First-principles data

(H3O)GeCl3 (R3) | the Bethe-Salpeter equation (on r2SCAN's bands) | binding energy of the lowest singlet exciton by the Bethe-Salpeter equation: 0.914 eV | height of the first bright exciton above the lowest singlet: 0.000 meV | total oscillator strength of the first bright exciton: 3.14 per nm³ | height of the lowest singlet exciton above the lowest triplet: 874.2 meV
Na2PdBr4 (C2/m) | the Bethe-Salpeter equation (on r2SCAN's bands) | binding energy of the lowest singlet exciton by the Bethe-Salpeter equation: 1.666 eV | height of the first bright exciton above the lowest singlet: 1314 meV | total oscillator strength of the first bright exciton: 0.26 per nm³ | best-polarised oscillator strength of the first bright exciton: 0.8 per nm³ | height of the lowest singlet exciton above the lowest triplet: 569.9 meV
rubidium dihydrogen phosphite (RbH2PO3) (P1, no. 1), gap: G0W0 | the Bethe-Salpeter equation (on r2SCAN's bands) | binding energy of the lowest singlet exciton by the Bethe-Salpeter equation: 1.891 eV | height of the first bright exciton above the lowest singlet: 0.000 meV | separation of the lowest singlet from the first that isn't dark: 0.000 meV | total oscillator strength of the first bright exciton: 0.21 per nm³ | best-polarised oscillator strength of the first bright exciton: 0.6 per nm³ | height of the lowest singlet exciton above the lowest triplet: 294.2 meV
cubic tin tungstate | the Bethe-Salpeter equation (on r2SCAN's bands) | binding energy of the lowest singlet exciton by the Bethe-Salpeter equation: 0.809 eV | height of the first bright exciton above the lowest singlet: 0.000 meV | separation of the lowest singlet from the first that isn't dark: 0.000 meV | total oscillator strength of the first bright exciton: 1.11 per nm³ | best-polarised oscillator strength of the first bright exciton: 1.1 per nm³ | height of the lowest singlet exciton above the lowest triplet: 226.9 meV
delafossite copper indium oxide | the Bethe-Salpeter equation (on r2SCAN's bands) | binding energy of the lowest singlet exciton by the Bethe-Salpeter equation: 0.275 eV | height of the lowest singlet exciton above the lowest triplet: 43.7 meV
KAsS2 (Pc, no. 7) | the Bethe-Salpeter equation (on r2SCAN's bands) | binding energy of the lowest singlet exciton by the Bethe-Salpeter equation: 0.590 eV | height of the first bright exciton above the lowest singlet: 0.000 meV | total oscillator strength of the first bright exciton: 0.92 per nm³ | best-polarised oscillator strength of the first bright exciton: 2.8 per nm³ | height of the lowest singlet exciton above the lowest triplet: 285.3 meV
cesium rubidium lithium sulfide CsRbLi6S4 (Cm, no. 8), gap: G0W0 | the Bethe-Salpeter equation (on r2SCAN's bands) | binding energy of the lowest singlet exciton by the Bethe-Salpeter equation: 0.561 eV | separation of the lowest singlet from the first that isn't dark: 0.000 meV | height of the lowest singlet exciton above the lowest triplet: 106.1 meV
potassium calcium hydride KCaH3 (Pm-3m, no. 221) | the Bethe-Salpeter equation (on r2SCAN's bands) | binding energy of the lowest singlet exciton by the Bethe-Salpeter equation: 0.984 eV | height of the first bright exciton above the lowest singlet: 114 meV | total oscillator strength of the first bright exciton: 9.08 per nm³ | height of the lowest singlet exciton above the lowest triplet: 391.1 meV
Cs2CuCl7 (I4/mmm) | the Bethe-Salpeter equation (on r2SCAN's bands) | binding energy of the lowest singlet exciton by the Bethe-Salpeter equation: 0.974 eV | height of the first bright exciton above the lowest singlet: 592 meV | separation of the lowest singlet from the first that isn't dark: 592 meV | total oscillator strength of the first bright exciton: 1.88 per nm³ | best-polarised oscillator strength of the first bright exciton: 2.8 per nm³ | height of the lowest singlet exciton above the lowest triplet: 268.3 meV
K3Ta3O12B2 (P-62m, no. 189), gap: G0W0 | the Bethe-Salpeter equation (on r2SCAN's bands) | binding energy of the lowest singlet exciton by the Bethe-Salpeter equation: 0.448 eV | separation of the lowest singlet from the first that isn't dark: 0.000 meV | height of the lowest singlet exciton above the lowest triplet: 7.3 meV
TiNa2TeO6 (Fm-3m, no. 225) | the Bethe-Salpeter equation (on r2SCAN's bands) | binding energy of the lowest singlet exciton by the Bethe-Salpeter equation: 0.263 eV | height of the lowest singlet exciton above the lowest triplet: 27.8 meV
potassium sodium hydride K3NaH4 (R-3m, no. 166) | the Bethe-Salpeter equation (on r2SCAN's bands) | binding energy of the lowest singlet exciton by the Bethe-Salpeter equation: 1.048 eV | height of the first bright exciton above the lowest singlet: 13 meV | total oscillator strength of the first bright exciton: 7.58 per nm³ | best-polarised oscillator strength of the first bright exciton: 11.4 per nm³ | height of the lowest singlet exciton above the lowest triplet: 374.1 meV
K2PtH2 (Fddd), gap: G0W0 | the Bethe-Salpeter equation (on r2SCAN's bands) | binding energy of the lowest singlet exciton by the Bethe-Salpeter equation: 0.348 eV | separation of the first bright exciton from the lowest singlet: 0.000 meV | separation of the lowest singlet from the first that isn't dark: 0.000 meV | total oscillator strength of the first bright exciton: 0.59 per nm³ | best-polarised oscillator strength of the first bright exciton: 1.8 per nm³
cesium uranate (Cs2UO4) (I4/mmm, no. 139) | the Bethe-Salpeter equation (on r2SCAN's bands) | binding energy of the lowest singlet exciton by the Bethe-Salpeter equation: 1.227 eV | height of the first bright exciton above the lowest singlet: 776 meV | total oscillator strength of the first bright exciton: 1.83 per nm³ | best-polarised oscillator strength of the first bright exciton: 2.7 per nm³ | height of the lowest singlet exciton above the lowest triplet: 565.7 meV
cesium persulfate (Cs2S2O8) (C2/m, no. 12), gap: G0W0 | the Bethe-Salpeter equation (on r2SCAN's bands) | binding energy of the lowest singlet exciton by the Bethe-Salpeter equation: 3.830 eV | height of the first bright exciton above the lowest singlet: 2020 meV | separation of the lowest singlet from the first that isn't dark: 1082 meV | total oscillator strength of the first bright exciton: 0.12 per nm³ | best-polarised oscillator strength of the first bright exciton: 0.3 per nm³ | height of the lowest singlet exciton above the lowest triplet: 1088.6 meV
lanthanum silver oxide LaAgO2 (R-3m, no. 166), gap: HSE06 | the Bethe-Salpeter equation (on r2SCAN's bands) | binding energy of the lowest singlet exciton by the Bethe-Salpeter equation: 0.561 eV | height of the first bright exciton above the lowest singlet: 0.000 meV | separation of the lowest singlet from the first that isn't dark: 0.000 meV | total oscillator strength of the first bright exciton: 7.81 per nm³ | best-polarised oscillator strength of the first bright exciton: 11.7 per nm³